Simulation summary

Q: What does HSE give for Mg4ThN4 (I4/m)?
A: The calculated energy gap is 1.92 eV.